Computed values

## CdCsClBr2 (P2_1/m, monoclinic)
PBEsol results
average electron effective mass: 0.38 m_e

## AlKSi (P-6m2, hexagonal)
LDA results
remark: doubtful: the gap is so narrow that the bands may be inverted
average electron effective mass: 0.29 m_e

## YLa2F3At6 (Cm, monoclinic)
r²SCAN+D3(BJ) results
average electron effective mass: 0.98 m_e

## Hg3GeO4 (P1, triclinic)
r²SCAN+D3(BJ) results
average electron effective mass: 0.58 m_e

## Pb6SiO8 (F-43m)
optB86b-vdW+U results
average electron effective mass: 0.43 m_e

## Ga2AlNO7 (Cm, monoclinic)
TASK results
remark: doubtful
average electron effective mass: 8.74 m_e

## Na2CsSbSeS3 (Cm, monoclinic)
SOGGA11 results
average electron effective mass: 1.99 m_e

## barium thioaluminate (I422, tetragonal)
LMBJ results
remark: doubtful
average electron effective mass: 0.65 m_e

## Cs4H3F (I4/mmm)
HSE06 results
average electron effective mass: 0.54 m_e

## AlAcSrO4 (I4mm, tetragonal)
PBEsol results
average electron effective mass: 0.53 m_e

## In2NaKBr4 (P2/m, monoclinic)
r2SCAN results
average electron effective mass: 0.66 m_e

## BiTaLu2O8 (C2, monoclinic)
r2SCAN results
average electron effective mass: 0.92 m_e

## CsAgMgTe2 (I-4m2)
r2SCAN results
average electron effective mass: 0.20 m_e

## Co4Nb3TaGe4 (P-43m, cubic)
LDA results
average electron effective mass: 0.23 m_e

## Bi2ZrSrO8 (C2/m, monoclinic)
r²SCAN+D3(BJ)-ATM results
average electron effective mass: 0.27 m_e

## SbInSe3 (R3c)
HSE06 results
average electron effective mass: 6.38 m_e

## Zn2HgCd3Te5Se (Cm, monoclinic)
PBEsol results
average electron effective mass: 0.04 m_e

## AlGa2NP2 (I-4m2, tetragonal)
MN15-L results
average electron effective mass: 0.25 m_e

## Sn2Cu2Y2Se5S (P1, triclinic)
r2SCAN results
remark: doubtful: this method may have relaxed the cell to another structure than the given one
average electron effective mass: 0.54 m_e

## Ga2Ca3O6 (I4/mmm, tetragonal)
r2SCAN results
average electron effective mass: 0.41 m_e

## CdZnMg2Li4As4 (I-42m, tetragonal)
PBEsol results
average electron effective mass: 0.09 m_e

## BiPt4Sc4Sb3 (P-43m, cubic)
r2SCAN results
average electron effective mass: 0.12 m_e

## ThSr2S4 (Cmmm, orthorhombic)
MGGAC results
average electron effective mass: 0.71 m_e

## BaCaB2O5 (C2)
SCAN+rVV10 results
average electron effective mass: 0.79 m_e

## Hg3Mg3Se2S4 (Cm, monoclinic)
r2SCAN results
average electron effective mass: 0.16 m_e

## PdTlRbF3Br (Pm, monoclinic)
GAM results
remark: doubtful
average electron effective mass: 1.38 m_e

## Rb2Na2Mg3ZnAs4 (Fmm2)
BLYP results
average electron effective mass: 0.10 m_e

## CdB2TiO6 (R-3)
LDA+U results
average electron effective mass: 1.85 m_e

## InB4P4Sb (I-4, tetragonal)
r2SCAN results
average electron effective mass: 0.36 m_e

## Sc2O2S (P-3m1)
r2SCAN results
average electron effective mass: 0.80 m_e

## Na4BaAs2 (R-3m)
r2SCAN results
average electron effective mass: 0.13 m_e

## titanium orthosilicate (Cmmm, orthorhombic)
WC results
average electron effective mass: 0.80 m_e